[DFT-HSE06] CaAl2O4 (P21, no. 4): calculated least direct gap = 6.17 eV
[DFT-HSE06] ordered GaSb0.75As0.25 (I-42m, no. 121): calculated least direct gap = 0.88 eV; vs observed: GaSb0.75As0.25 (alloy, F-43m): band gap = 0.68 eV (polycrystal, 300 K, optical)